Simulation summary

ZrSnS4 (#12) by r2SCAN + spin-orbit coupling → spin splitting of the valence band 0.00 meV, α (VB spin splitting) 0.00 eV Å, SOC-induced conduction-band spin splitting 0.00 meV, conduction band spin splitting parameter α_c 0.00 eV Å